| Formula | Symmetry | System | Method | Remark | E_form [eV] |
|---|---|---|---|---|---|
| Au7CuAl2 | I4/mmm | neutral Cu-on-Au antisite defect (11-fold site), 30-atom supercell, referenced to the pure elements | MACE-MPA-0 (machine-learned potential) | - | 0.4 |
| VCu5Al2 | Pmmm | neutral Cu-on-vanadium antisite defect, 32-atom supercell, referenced to the pure elements | PET-OMat-S (machine-learned potential) | - | -0.4 |
| Ca2MgPAs | Cmc21 | neutral P vacancy, 30-atom supercell, referenced to the pure elements | PBEsol | - | 3.5 |
| Sr4CaS5 | I4/mmm | neutral H in an interstitial position, 30-atom supercell, referenced to the pure elements | LDA | doubtful: it includes the strain energy of another functional's geometry | 1.5 |
| Sn2Ge13Si | Cm | neutral Ge self-interstitial, 32-atom supercell, referenced to the pure elements | r2SCAN | - | 3.6 |
| La3Rh2 | R-3 | neutral Rh vacancy, 30-atom simulation cell, Rh-rich chemical potentials | PBEsol | - | 1.6 |
| CdHgZn6Te8 | Cm | neutral Cd self-interstitial, 32-atom supercell, referenced to the pure elements | LDA | doubtful: it includes the strain energy of another functional's geometry | 0.5 |
| Mg14YSc | P4/mmm | neutral Y-on-Sc antisite, 64-atom cell, from the pure elements | HSE06 | doubtful: it includes the strain energy of another functional's geometry | -0.3 |
| Ru2NiB2 | P4/mbm | neutral Ru vacancy, 40-atom supercell, referenced to the pure elements | r²SCAN+SOC | - | 1.4 |
| Hf5CuSb3 | P63/mcm | neutral Hf-on-Cu antisite, 36-atom cell, from the pure elements | PBEsol | - | 2.7 |
| Zr2NiAl8 | P4/mmm | neutral Al-on-Zr antisite, 33-atom cell, from the pure elements | TM | doubtful: it includes the strain energy of another functional's geometry | 2.3 |
| K2BaThS4 | P2/m | neutral Kr in an interstitial position, 32-atom supercell, referenced to the pure elements | PBEsol | - | 1.8 |
| Cu2MnGaSe4 | I-42m | neutral Cu-on-Mn antisite defect, 32-atom supercell, referenced to the pure elements | MACE-MPA-0 (machine-learned potential) | - | 0.7 |
| TaMnGa2 | P4/mmm | neutral He in an interstitial position, 32-atom supercell, referenced to the pure elements | PBEsol | - | 3.3 |
| MgNiZn11 | P-1 | neutral Zn vacancy (next to 2 Mg, 1 Ni and 9 Zn), 26-atom supercell, referenced to the pure elements | AM05 | doubtful: it includes the strain energy of another functional's geometry | 1.2 |
| TaPt2SSe5 | P3m1 | neutral Se vacancy (site 5 of 5), 36-atom supercell, referenced to the pure elements | rVV10 | - | 1.6 |